At the LC-ωPBE-D3(BJ)/SMD//B3LYP-D4 level, the aqueous cleavage of the Si-C bond of Si(OH)2-CH2 in the ring Si(OH)2CH2(SiH2CH2)2 (a cluster model of SiC or SiCO) by HF (+3 explicit H2O, [etchant] = 1 mol/L, alternative to the lowest-barrier path, dissociative) (remark: this method missed its lab check) shows an activation free energy at 25 °C (largest rise from the reactants or any earlier minimum) of 183.6 kJ mol⁻¹.
At the CCSD(T)//ωB97X-D3(BJ) level, the gas-phase ion-pair formation e⁻ + GeMe3(OMe) → GeMe2(OMe)⁺ + CH3⁻ + e⁻ (remark: not checked against measurements) shows a thermodynamic threshold energy at 0 K of 9.72 eV.
According to r2SCAN, θ-CuAl2 with S substituted on Cu sites at the (112)[1-10] symmetric tilt grain boundary (one solute per 0.83 nm² of boundary area) (remark: not checked against measurements; the solute relaxes over 1 Å off that site) has a segregation energy from its most stable form, off the lattice sites beside an empty Cu site, in bulk CuAl2 (negative if bound) (most stable site) of -0.99 eV.
At the optB88-vdW on rev-vdW-DF2 geometries level, an ordered monolayer of the phosphonic acid C12H24F3O3P (R-PO(OH)2 → RPO3H* + H*, R = 12,12,12-trifluorododecyl, H* on a surface anion) on adsorbate-free GaN(10-10) (2.43 molecules per square nanometre, with 2 in the computational cell) (remark: not checked against measurements; protons moved, so the layer isn't quite the equation's product) shows an energy change per molecule on reaction of the gas with the uncoated surface (negative if energy is released) of -6.56 eV.
At the PBE0-D3(BJ)/SMD//B3LYP-D4 level, the reaction of the silicon oxynitride model cluster Si(OH)3-OSi(NH2)3 with aqueous OH⁻ to break the Si–O bond (3 extra explicit H2O, [etchant] = 1 M, associative pathway) (remark: this method missed its lab check) shows an activation free energy at 25 °C (largest rise from the reactants or any earlier minimum) of 64.5 kJ mol⁻¹ and a log10 k (Eyring, per bond, k in s⁻¹, 25 °C, 1 M etchant) of 1.5.
According to r2SCAN, carbon interstitial near the heterointerface of an amorphous HfO2 film on amorphous InGaZn4O7 (4.3 Å into the amorphous HfO2 from interface 1, bonded to 3 O at charge +4, bonded to 1 Hf + 2 O at charge +2) (remark: one site in one model; includes a wider rearrangement of the stack; not converged with the cell's size; the same calculation in HSE06 missed its lab check) has an effective U for charge state +3 of -1.74 eV.
At the HSE06 level, the vacancy-tellurium pair (VAl–TeAs) in AlAs (most stable geometry for each charge state) (remark: not checked against measurements) shows an ε(-1/-2) − E_VBM at ΔV/V = -1.5% (hydrostatic) of 1.061 eV, an ε(-1/-2) − E_VBM at ΔV/V = +1.5% (hydrostatic) of 1.087 eV, a thermodynamic transition level -1/-2 above the valence band edge for +2% biaxial strain on (001), in the most stable defect orientation of 0.987 eV, a Fermi level above E_V at which the stable charge state changes between -1 and -2, for the lowest-energy defect orientation at -1% strain under uniaxial stress along [110] of 1.022 eV and a Fermi level above E_V at which the stable charge state changes between -1 and -2, for the lowest-energy defect orientation at +1% strain under uniaxial stress along [110] of 1.065 eV.
At the r2SCAN level, an O atom (bonded to 4 Zn; 2.45 Å from the defect) at interstitial H (charge -1; as a hydroxyl; nearest metals Zn at 2.4 Å, Zn at 2.4 Å, Ga at 2.6 Å, In at 2.7 Å and Ga at 3.0 Å) in a-InGaZnO (In:Ga:Zn = 1:3:6) (remark: such values missed their lab check; a learned potential made the glass; metals trap two of the electrons, and in HSE06 such forms are almost never as stable as charge +1; includes a lasting rearrangement of the glass; the sign means little, as η is near 1) shows an electric quadrupole coupling constant C_Q of the O-17 nucleus of -3.32 MHz and an asymmetry parameter of the nuclear quadrupole interaction of 0.93.
According to PBEsol, a single Au adatom on Cu(110) under 3% of biaxial tension (remark: not checked against measurements) has an adatom migration barrier for hopping in the most favourable direction of 0.382 eV, a second-lowest directional hopping barrier for surface diffusion of 1.209 eV and an E_a for exchange with a surface atom of 0.417 eV.
At the transition-state theory on HSE06-D3(BJ)//r2SCAN+rVV10 with a CCSD(T) cluster correction level, the reaction O-BF2* + H2O → O-BF(OH)* + HF (co-reactant's ligand exchange; following O-H* + BF3 → O-BF2* + HF; the grafted B is bonded to one O of the surface) on (101)-oriented alpha-cristobalite SiO2 with a silanol number of 4.9 OH/nm2 (all single silanols) (periodic cell with a 1.63 nm² cross section) (remark: r2SCAN+rVV10 missed its lab check on barriers; the products lie above the transition state) shows a log10 of the rate constant (s⁻¹) for reaction from the adsorbed state at 300 °C of 5.5 and a log10 of the rate constant (s⁻¹) for reaction from the adsorbed state at 400 °C of 6.5.
According to HSE06, a substitutional cadmium impurity at the silicon site (CdSi) in β-Si3N4 (charge -1, spin 1/2, about Cs symmetry, nucleus: Cd with 4 N at 2.04 to 2.14 Å, part of the defect, 2.14 Å from the atom with the most spin) has a net spin within the atom's Voronoi cell of 0.006 electrons, a s-orbital spin population in the atom's PAW sphere of -0.003 electrons, a p contribution to the site's PAW-sphere spin magnetisation of -0.006 electrons, a d-orbital spin population in the atom's PAW sphere of 0.012 electrons and a N_f↑ − N_f↓ in the atom's PAW sphere of 0.001 electrons.
According to ωB97X-D3(BJ), the gas-phase ligand exchange Ir(acac)(cod) + AlI3 → Ir(cod)I + Al(acac)I2 (acac: acetylacetonate, cod: 1,5-cyclooctadiene) has a ΔS_TS (298 K, 1 bar, singlet, step 2 of 2, vs. separated reactants) of -206.0 J/(mol K) and a ΔZPE‡ relative to separated reactants (singlet path, step 2 of 2) of 3.1 kJ mol⁻¹.
According to RPBE//rev-vdW-DF2, OH adsorbed on the η2-phase CuAl (001) surface, Al/Cu-terminated, in the b < c < a cell setting (simulation cell of 1.23 nm² in the surface plane) (remark: not checked against measurements; the surface itself rearranges; at best metastable in rev-vdW-DF2; lies above a mixture of thinner and denser layers in rev-vdW-DF2; may be far too high, as forms that rebuild the surface were set aside) has a ΔE_f per adsorbate at 8.1 nm^-2 vs. H2O(g) and H2(g), mean of -1.01 eV and a ΔE_f per adsorbate at 12.2 nm^-2 vs. H2O(g) and H2(g), mean of -0.77 eV.
According to r2SCAN on HSE06 geometries, B on Si's site next to C on N's site in Si2N2O (Cmc21) (charge -1, spin 1/2, about C1 symmetry, nucleus: B with 1 O at 1.49 Å, 2 N at 1.60 Å and 1 C at 1.63 Å, part of the defect, 1.63 Å from the atom with the most spin) (remark: in a test radical the isotropic part was over 25% off the all-electron value) has an isotropic ¹¹B hyperfine coupling constant of -25.9 MHz and a dipolar hyperfine coupling T of ¹¹B (A∥ = a_iso + 2T) of 1.40 MHz.
At the HSE06 + one-dimensional multiphonon theory level, Mg on Ga's site next to a vacancy of Ga in beta-Ga2O3 (C2/m) (on the Ga site with 4 O neighbours at a mean 1.84 Å and the Ga site with 4 O neighbours at a mean 1.84 Å, net spin 2 μB at charge +2 and 1 μB at charge +1) (remark: the same atoms are lower as another defect; the host also self-traps holes; from an extrapolated curve; the repulsion is overstated; such values missed their lab check badly, and real capture can be far faster) shows a hole-capture cross section of the +1 charge state at room temperature, direct multiphonon process of 1.9e-21 cm², a hole-capture cross section of the +1 charge state at 150 K, direct multiphonon process of 2.8e-23 cm², a hole-capture cross section of the +1 charge state at 450 K, direct multiphonon process of 1.5e-20 cm², a C_p (300 K, direct multiphonon capture, defect charge q = +1 before capture) of 1.1e-14 cm³/s and a local Arrhenius activation energy of the cross-section for capturing a hole at charge +1, near 300 K of 0.14 eV.
At the B3LYP-D4/C-PCM level, the first transition state in the aqueous cleavage of the Si-O bond of SiF3-OZr(OH)3 (a cluster model of a silicate of Zr) by HF2⁻ (3 further explicit waters, etchant at 1 mol/L, associative path; at this point: Si-F forms) shows a d(Si–O) for the bond to the leaving group of 1.574 Å, an imaginary-mode frequency ν_i (magnitude) of 76 1/cm, a r(Si–F, forming) of 2.470 Å and an entering group–reaction centre–leaving group angle of 82 degrees.
At the r2SCAN+rVV10 on r2SCAN geometries level, one impact of a neutral 25 eV Br atom on fluorinated monoclinic HfO2(-111), with 18.3 F per nm² (incident along the normal, on a line that passes 1.14 Å from F 1.0 Å above the top and 1.30 Å from Hf 0.5 Å below the top, slab at 0 K) (remark: not checked against measurements; one trajectory, not a mean; too near zero to tell its sign) shows a net impact-induced energy change after slab relaxation, counting departed species at rest and taking the unimpacted slab plus free projectile as zero of 0.02 eV.
At the r2SCAN-D4//ωB97X-D3(BJ) level, the gas-phase dissociative ionization e⁻ + NbCl5(SMe2) → NbCl4(SMe2) + Cl⁺ + 2 e⁻ (remark: not checked against measurements) shows a thermodynamic threshold energy at 0 K of 16.11 eV.
At the DD-PBE0 on HSE06 geometries level, the vacancy-lanthanum pair (VO–LaZr) in ordered Hf0.5Zr0.5O2 (Pc) (polar orthorhombic phase, Hf and Zr in alternate (001) planes, charge 0, spin 1/2, on the O site with 1 Hf and 2 Zr at a mean 2.11 Å, about C1 symmetry, nucleus: Hf with 6 O at 2.04 to 2.20 Å, with the most spin) (remark: the isotropic part lacks core polarization) shows an isotropic component of the ¹⁷⁷Hf hyperfine tensor of 149 MHz and a dipolar ¹⁷⁷Hf hyperfine coupling constant T (A∥ = a_iso + 2T) of 11.6 MHz.
At the r2SCAN level, the phosphorus-cadmium pair (PIn–CdIn) in InP (in the q = +1 charge state) (remark: such values missed their lab check, which had only other elements; one k-point can split like atoms by about 0.3 eV) shows an initial-state shift in P 2p core-electron binding energy (ΔCEBE) from its perfect-crystal value, for a single atom 4.1 Å from the defect center of 1.12 eV, an initial-state shift in P 2p core-electron binding energy (ΔCEBE) from its perfect-crystal value, for a single atom 4.4 Å from the defect center of -0.12 eV, an initial-state shift in In 3d core-electron binding energy (ΔCEBE) from its perfect-crystal value, for a single atom 4.6 Å from the defect center of 0.44 eV and an initial-state In 3d BE shift vs. the perfect crystal (avg. of 4 atoms, 5.5 Å from defect center) of 0.46 eV.
According to ωB97X-D3(BJ), the gas-phase formation of InClF2 and SnCl3F from InF3 and SnCl4 via ligand exchange has a d(In-F) for the reacting bond of reactant 1 of 1.92 Å, a first-reactant Mayer bond order for the In–F bond that undergoes reaction of 0.91, a Hirshfeld stockholder charge of the first reactant's indium atom of 0.99 e, a length of the reacting Sn–Cl bond in the second reactant of 2.28 Å, a Sn–Cl Mayer bond order in the second reactant (reacting bond) of 1.04 and a charge on the tin centre in the second reactant by Hirshfeld partitioning of 0.56 e.
According to r2SCAN+rVV10//rev-vdW-DF2, the elementary step Si3H8* → SiH3SiH2SiH2* + H* on NiSi2(111) (Si termination) with PF3 pre-adsorbed at 1.7 per nm² (simulation cell of 1.15 nm² in the surface plane) (remark: the same calculation in rev-vdW-DF2 missed its lab check on clean surfaces' barriers; only an estimate, as no saddle converged) has a reaction barrier measured from the adsorbed reactant of 0.66 eV and a transition-state level on the energy profile, with the gas-phase reactant as zero of 0.10 eV.
At the PBEsol (partly with r2SCAN force constants) + T-matrix level, the sodium interstitial (Na_i) in C (Fd-3m) (in the q = -1 charge state) (remark: not checked against measurements; from a small supercell, whose images affect the defect strongly) shows a ν_res, lowest resonant scattering frequency of phonons, sharp or broad, from phase shifts of 8.1 THz.
At the LAK on r2SCAN geometries level, an O atom (neighbours Ga at 1.86 Å (which has 4 O), Ga at 1.87 Å (5 O), In at 2.05 Å (5 O); 3.35 Å from the defect) at an O vacancy (charge 0; the missing O was bonded to 1 In and 2 Ga; nearest metals Ga at 1.3 Å, Ga at 1.4 Å, In at 2.6 Å, Ga at 3.3 Å and In at 3.7 Å) in a-InGaO (In:Ga = 1:5) (remark: such values missed their lab check; a learned potential made the glass) shows an electric quadrupole coupling constant C_Q of the O-17 nucleus of 5.43 MHz and an asymmetry parameter of the nuclear quadrupole interaction of 0.55.